Simulation summary

Calculations on aluminum(III) oxide (R-3c) (corundum-type, isotropic in-plane tensile strain in (0001), zero stress normal to the plane) with DFT (r2SCAN) (remark: past the first instability in r2SCAN) yield an Al-O bond length (most elongated bond) under a biaxial strain of 21% of 2.251 Å and an Al-O bond length (most elongated bond) under a biaxial strain of 22% of 2.278 Å.